{"formula": "Ca1 Se3 Sn2", "sg": "Immm, orthorhombic", "case": "+0.75% shear, axes [001] and [010]", "xc": "r²SCAN", "remark": "doubtful", "zero-frequency electronic refractive index (directional average)": 3.975}
{"formula": "Be1 Te2 Zn1", "sg": "P-4m2, tetragonal", "case": "ε_[110] = +1.6%, uniaxial", "xc": "GGA-PBEsol", "zero-frequency electronic refractive index (directional average)": 2.870}
{"formula": "La1 Na1 Te2", "sg": "R-3m, rhombohedral", "xc": "GGA-PBEsol", "zero-frequency electronic refractive index (directional average)": 2.724, "Δn (n_e − n_o)": -0.336}
{"formula": "MgV2O6", "sg": "C2/m", "case": "+0.8% biaxial strain in the (001) plane", "xc": "GGA-PBEsol", "zero-frequency electronic refractive index (directional average)": 2.018}
{"formula": "Al5 P1 Sb4", "sg": "I-4, tetragonal", "xc": "GGA-PBEsol", "zero-frequency electronic refractive index (directional average)": 3.388}
{"formula": "I5 In4 Tl1", "sg": "Immm, orthorhombic", "xc": "GGA-PBEsol", "remark": "doubtful", "zero-frequency electronic refractive index (directional average)": 2.910}
{"formula": "Nb1 O8 Si2 Y1", "sg": "I-4m2, tetragonal", "xc": "GGA-PBEsol", "zero-frequency electronic refractive index (directional average)": 2.123, "Δn (n_e − n_o)": 0.090}
{"formula": "Ca2 Mg1 S3", "sg": "P-3m1, trigonal", "xc": "GGA-PBEsol", "zero-frequency electronic refractive index (directional average)": 2.317, "Δn (n_e − n_o)": 0.006}
{"formula": "HfGeO4", "sg": "Cmmm", "xc": "GGA-PBEsol", "zero-frequency electronic refractive index (directional average)": 2.165}
{"formula": "Al4 In1 N5", "sg": "Imm2, orthorhombic", "xc": "GGA-PBEsol", "zero-frequency electronic refractive index (directional average)": 2.280}
{"formula": "Cs1 In1 S2", "sg": "I-4m2, tetragonal", "xc": "GGA-PBEsol", "zero-frequency electronic refractive index (directional average)": 2.274}
{"formula": "RbK3Se2", "sg": "P-4m2", "xc": "GGA-PBEsol", "zero-frequency electronic refractive index (directional average)": 1.838, "Δn (n_e − n_o)": 0.001}
{"formula": "zinc-blende beryllia", "case": "(001)-plane biaxial strain: +1.5%", "xc": "GGA-PBEsol", "zero-frequency electronic refractive index (directional average)": 1.772, "Δn (n_e − n_o)": -0.004, "experimental value": "unstrained BeO (bromellite, P63mc): size of the birefringence = 0.015 (at 589 nm); unstrained BeO (wurtzite, P63mc): refractive index = 1.73 (at 589 nm, 293 K)"}
{"formula": "Br1 Li4 N1", "sg": "R-3m, rhombohedral", "xc": "GGA-PBEsol", "zero-frequency electronic refractive index (directional average)": 2.109}
{"formula": "Hf1 La1 O6 Sb1", "sg": "P312, trigonal", "xc": "GGA-PBEsol", "zero-frequency electronic refractive index (directional average)": 2.046, "Δn (n_e − n_o)": -0.142}
{"formula": "KLiTe", "sg": "P-6m2", "xc": "GGA-PBEsol", "zero-frequency electronic refractive index (directional average)": 2.094, "Δn (n_e − n_o)": -0.072}
{"formula": "MgSc2GeO6", "sg": "R-3", "xc": "GGA-PBEsol", "zero-frequency electronic refractive index (directional average)": 2.072, "Δn (n_e − n_o)": -0.073}
{"formula": "Li1 Mg1 Rb1 Se2", "sg": "I-4m2, tetragonal", "xc": "GGA-PBEsol", "zero-frequency electronic refractive index (directional average)": 2.084, "Δn (n_e − n_o)": -0.080}
{"formula": "Ag4 F3 H1", "sg": "Pm-3m, cubic", "xc": "AM05", "remark": "doubtful", "zero-frequency electronic refractive index (directional average)": 2.893}
{"formula": "Al2 Ba1 O6 Ti1", "sg": "R-3, rhombohedral", "xc": "GGA-PBEsol", "zero-frequency electronic refractive index (directional average)": 1.927, "Δn (n_e − n_o)": -0.142}
{"formula": "MgZrN2", "sg": "R-3m", "xc": "GGA-PBEsol", "zero-frequency electronic refractive index (directional average)": 2.971, "Δn (n_e − n_o)": -0.463}
{"formula": "LiAlS2", "sg": "R-3m", "xc": "GGA-PBEsol", "zero-frequency electronic refractive index (directional average)": 2.441, "Δn (n_e − n_o)": -0.189}
{"formula": "Ga2 N4 Si1 Sr1", "sg": "I-42m, tetragonal", "xc": "GGA-PBEsol", "zero-frequency electronic refractive index (directional average)": 2.532}
{"formula": "Ag1 I1 O2 Sr2", "sg": "R-3m, rhombohedral", "xc": "GGA-PBEsol", "zero-frequency electronic refractive index (directional average)": 2.069, "Δn (n_e − n_o)": -0.017}
{"formula": "Hf1 Mg1 O6 Sc2", "sg": "R-3, rhombohedral", "xc": "GGA-PBEsol", "zero-frequency electronic refractive index (directional average)": 2.036, "Δn (n_e − n_o)": -0.349}
{"formula": "F3 Li2 Rb1", "sg": "I4/mmm, tetragonal", "xc": "GGA-PBEsol", "zero-frequency electronic refractive index (directional average)": 1.481, "Δn (n_e − n_o)": 0.001}
{"formula": "Ba1 Br1 N1 Sr1", "sg": "R3m, rhombohedral", "xc": "GGA-PBEsol", "zero-frequency electronic refractive index (directional average)": 2.364}
{"formula": "Ba2ScO3F", "sg": "P4/nmm", "xc": "GGA-PBEsol", "zero-frequency electronic refractive index (directional average)": 1.986, "Δn (n_e − n_o)": -0.057}
{"formula": "O8 Si1 Sn6", "sg": "F-43m, cubic", "case": "+1.12% shear, axes [110] and [001]", "xc": "r²SCAN", "remark": "doubtful: the cells may differ in a second way, such as a distortion that only some of them made, so their differences needn't come from the stated change", "zero-frequency electronic refractive index (directional average)": 2.221}
{"formula": "Ba1 O1 Te1 Zn1", "sg": "P3m1, trigonal", "xc": "GGA-PBEsol", "zero-frequency electronic refractive index (directional average)": 2.545}
{"formula": "Ag1 Al1 S4 Si1", "sg": "I-4, tetragonal", "xc": "GGA-PBEsol", "zero-frequency electronic refractive index (directional average)": 2.470, "Δn (n_e − n_o)": -0.067}
{"formula": "LaLuO3", "sg": "P-6m2", "xc": "GGA-PBEsol", "zero-frequency electronic refractive index (directional average)": 1.935, "Δn (n_e − n_o)": 0.275}